Computed values

Crystal & Symmetry & Case & Functional & Remark & Result \\
\hline
monoclinic Sc3H2FBr3I3 & Cm, No. 8 & - & vdW-DF-cx & doubtful & hole eff. mass (directional harmonic avg.) 0.767 mₑ \\
Li6BiSb & Pmmn & 2 + 2 superlattice & DFT (PBEsol) & - & hole eff. mass (directional harmonic avg.) 0.249 mₑ; Voigt–Reuss–Hill shear modulus 25.37 GPa; VRH Young's modulus 60.16 GPa; Poisson's ratio (Voigt–Reuss–Hill average) 0.186; aggregate compressional wave velocity VP 3.881 km s⁻¹; transverse acoustic velocity vT in polycrystalline form 2.411 km s⁻¹ \\
NaBrCl2 & R-3m & - & r2SCAN meta-GGA & doubtful: it relaxed to a cell whose proportions differ from the given one's by over 8% & hole eff. mass (directional harmonic avg.) 1.626 mₑ \\
FrKTiCl6 & F-43m & - & HSE06 hybrid DFT & doubtful & hole eff. mass (directional harmonic avg.) 2.187 mₑ \\
tetragonal Ag2AlBS4 & I-4, No. 82 & - & optB88-vdW & - & hole eff. mass (directional harmonic avg.) 0.917 mₑ \\
orthorhombic SnPb3SSe3 & Pmm2, No. 25 & - & r2SCAN meta-GGA & doubtful & hole eff. mass (directional harmonic avg.) 0.252 mₑ \\
CdSnO3 & P21/m & - & r2SCAN+D3(BJ) & doubtful & hole eff. mass (directional harmonic avg.) 1.027 mₑ \\
orthorhombic SrMgC4 & Cmmm, No. 65 & - & DFT-LDA & - & hole eff. mass (directional harmonic avg.) 1.316 mₑ \\